formula, case, theory, remark, result
"single C atom on free-standing monolayer 1H-MoS₂ with two S vacancies, one per face, as close together as possible", in the landing configuration, HSE06-D3(BJ) on r2SCAN+rVV10 geometries, -, calculated gap between the filled and empty levels at Γ (in a periodic sheet of 79 atoms) 1.74 eV
bare iridium (111) substrate, "band of the rock of CH2 bonded to C and Zn (mixed with the rock of CH3 bonded to C; one mode per cell) at the reacting site after the step ZnEt2 → ZnEt* + Et*, cell area 1.0 nm²", r2SCAN+rVV10, not checked against measurements; noisy force constants; the product may have lower forms, "infrared intensity (per cell, field normal to the surface) 0.3 km/mol"